DFT results

crystal  symmetry  case  method  remark  result  experimental value
hexagonal molybdenum(IV) telluride  -  neutral tellurium monovacancy, tellurium-rich, 24 atoms/cell  MS2  doubtful: it includes the strain energy of another functional's geometry  ΔE_f 3.05 eV  -
InGaS2  P-3m1  sheet, 3 monolayers  PBE+D3  doubtful  VBM depth below vacuum 5.74 eV  -
Sn2PbSeTe2  P3m1  (11-20) surface, 8.8 Å film  HSE06@PBE  -  calculated lowest direct bandgap 1.116 eV  -
dhcp Co  P63/mmc  (0001) surface, 14.1 Å film  GGA-PBE  -  mean nearest-neighbor separation 2.443 Å; distance between the top and bottom atomic planes of the slab 12.02 Å; closest atom–atom distance 2.421 Å  -
niobium subcarbide  P-3m1  (10-10) face, 8.1 Å thick layer  GGA-PBE  -  work function 3.28 eV  -
Mn2FeSi  Fm-3m  neutral silicon monovacancy, 32 atoms/cell  GGA-PBEsol  not the ground state  average DOS within approximately ±0.4 eV of the Fermi level 1.042 states/eV per atom; spin polarization ratio near the Fermi energy 8.30 %; total spin magnetic moment of the cell 21.79 μB; highest spin moment of any atom 1.942 μB  -
YScTa2Ga4As4  C222  -  r2SCAN+rVV10  -  average DOS within approximately ±0.4 eV of the Fermi level 0.401 states/eV per atom  -
PdSeS  Pca21  -  GGA-PBEsol  -  unit-cell parameter a 5.629 Å; length of lattice vector b 7.350 Å; unit cell dimension c 5.718 Å; ρ 6.105 g/cm3; mean nearest-neighbor separation 2.278 Å; closest atom–atom distance 2.251 Å  -
B1 ytterbium monotelluride  -  (001) face, 12.5 Å thick layer  r²SCAN  4f levels left out  VBM depth below vacuum 4.91 eV  -
TaNb3S4Se4  P3m1  neutral sulfur interstitial, 36 atoms per supercell, pure elements as reference  PET-OMAD-S (machine-learned potential)  doubtful: it includes the strain energy of another functional's geometry  ΔE_f 1.63 eV  -
YSc2In2N5  R-3m  carbon incorporated on the nitrogen sublattice (next to 3 Sc and 3 Y), doped with 20% carbon  AM05  -  calculated occupied-unoccupied gap 0.000 eV  -
MnFeNi2  I-4m2  -  MACE-MPA-0 (machine-learned potential)  -  bulk modulus K 159 GPa  -
ScZnSi  P-6m2  neutral hydrogen in an interstitial position, 36 atoms/cell  r²SCAN  -  average DOS within approximately ±0.4 eV of the Fermi level 0.383 states/eV per atom  -
wurtzite SiGe  P63mc  -  HSE06@PBE  -  calculated width of the largest electronic gap close to E_F 1.007 eV; calculated occupied-unoccupied gap 1.007 eV  Si0.5Ge0.5 (alloy, amorphous): optical gap = 1.45 eV (film, hydrogenated a-Si,Ge:H, about 50 at.% Ge, glow discharge, Tauc plot)
AlGaP2  Pmmn  (001) face, 21.6 Å thick layer  GGA-PBEsol  -  average DOS within approximately ±0.2 eV of the Fermi level 0.391 states/eV per atom  -
In5AlP4As2  P3m1  -  r²SCAN  -  unit-cell parameter a 4.163 Å; unit cell dimension c 20.54 Å  -